Simulation summary

* InAuTe$_2$ (Pccm), sheet, 1 layer: TASK electron affinity 3.46 eV
* SiTe, sheet: r²SCAN+D3(BJ)-ATM electron affinity 3.86 eV